At the PBEsol level, rhombohedral YScAl2N4 (R-3m, no. 166) shows a lowest optical phonon at the zone centre (negative if imaginary) of 110.2 cm⁻¹.